compound	space group	system	measured	functional	remark	valence band maximum below the vacuum level [eV]
NbS2I2	-	tellurium substitutional on iodine in a sheet, 8.33% Te substitution	-	LDA	-	5.57
tetragonal Mg3H2Cl4(100) slab	I4/mmm, tetragonal	14.6 Å thin film	-	PBE+D3	-	7.61
PtP2SnSe6	C2	sheet, 2 layers	-	LDA	-	5.60
rutile germanium dioxide(100) slab	-	11.2 Å thin film	-	PBE+D3(BJ)	-	8.05
orthorhombic SnGeSe2	Pmc21, orthorhombic	2D form, 2-layer stack	-	PBE	doubtful	4.83
monoclinic CsSbO2(001) slab	C2/c, monoclinic	7.1 Å thin film	-	HSE06@PBE	-	5.15
triclinic CuZn2As2O8(001) slab	P-1, triclinic	18.8 Å thin film	-	r²SCAN	-	7.63
tetradymite-type Sb2SeTe2	R-3m, rhombohedral	2D form, 1L	-	HSE06	-	5.12
rock-salt lead telluride(001) slab	-	6.4 Å thin film	PbTe (Fm-3m): ionisation energy = 5 eV (photoemission threshold)	PBEsol	-	4.49
InBP2	-	(11-20) film, about 7 Å thick (on the ordered crystal's own axes)	-	PBE	-	4.84
rhombohedral ScGaZnO4(11-20) slab	R3m, rhombohedral	4.9 Å thin film	-	r²SCAN	-	5.97
monoclinic PdSeO3 (palladium selenite)	P21/m, monoclinic	2D form, 1L	-	rev-vdW-DF2	-	5.38